Calculations on andalusite (Al$_2$O$_5$Si) with DFT (r2SCAN) yield a r2SCAN high-frequency relative permittivity of 2.66. Calculations on Zn2HfTiN4 (space group Pc) with DFT (r2SCAN) yield a r2SCAN high-frequency relative permittivity of 6.64. Calculations on Li3Mg2ZnAs3 (space group Imm2) with DFT (r2SCAN) yield a r2SCAN high-frequency relative permittivity of 7.83. Calculations on Ag3SbS3 (space group P21/c) with DFT (r2SCAN) yield a r2SCAN high-frequency relative permittivity of 8.99. With DFT (r2SCAN), we obtain for Cs2RbGaOS2 (space group P21/c) a r2SCAN high-frequency relative permittivity of 3.28. With DFT (r2SCAN), we obtain for NaNbO$_2$ (space group P6$_3$/mmc) a r2SCAN high-frequency relative permittivity of 7.76. With DFT (r2SCAN), we obtain for K6MgBr6Cl2 (space group Fm-3m) a r2SCAN high-frequency relative permittivity of 2.37. Calculations on BiCa$_7$F$_{16}$LiS$_4$Y$_2$ (space group I4mm) with DFT (r2SCAN) yield a r2SCAN high-frequency relative permittivity of 4.80. With DFT (r2SCAN), we obtain for Al$_2$O$_{13}$Si$_2$Ti$_3$ (space group P31m) a r2SCAN high-frequency relative permittivity of 3.85. With DFT (r2SCAN), we obtain for monoclinic LiO$_3$V a r2SCAN high-frequency relative permittivity of 3.66. Calculations on Zn2GeSiAs4 (space group I-4, No. 82) with DFT (r2SCAN) yield a r2SCAN high-frequency relative permittivity of 12.12. Calculations on Al$_4$BaO$_8$Pb (space group Ama2) with DFT (r2SCAN) yield a r2SCAN high-frequency relative permittivity of 3.14. With DFT (r2SCAN), we obtain for B$_2$CdO$_6$Pb (space group R-3) a r2SCAN high-frequency relative permittivity of 4.06. With DFT (r2SCAN), we obtain for O$_6$Sn$_2$Zr (space group Pmn2$_1$) a r2SCAN high-frequency relative permittivity of 4.28. Calculations on CuZn2GaS4 (space group I-42m) with DFT (r2SCAN) yield a r2SCAN high-frequency relative permittivity of 6.29. Calculations on AgO$_3$V (space group R3c) with DFT (r2SCAN) yield a r2SCAN high-frequency relative permittivity of 7.19.